[r2SCAN] Si dangling bond (backed by three O) with Sb in place of the Si near the interface of SiO2 on Si(110), depth in a-SiO₂ = 4.3 Å, relative to interface 2 (remark: one site in one model; not checked against measurements): passivation reaction energy (negative if exothermic) exchanging atoms with rhombohedral Sb and Si (Fermi level at mid-gap of Si) = 1.79 eV